Computed values

## beta-MoGe2 (space group I4/mmm), Si_Ge, 1/18 substitution
r2SCAN+D3(BJ) results
substitution energy: -0.4 eV

## Ta3Mo (space group Pmma), (100) surface, 6.9 Å film
DFT (PBEsol) results
mean density of states in a window of roughly ±0.2 eV centred on EF: 1.122 states/eV per atom

## InGa3BP5 (space group R3m)
r2SCAN+SOC results
remark: doubtful: it includes the strain energy of another functional's geometry
ΔHf: -0.3 eV per atom

## Cd4ZnS4Te (space group I-4m2), As_S (next to 4 Cd), 1/12 substitution
DFT (PBEsol) results
substitution energy: 2.0 eV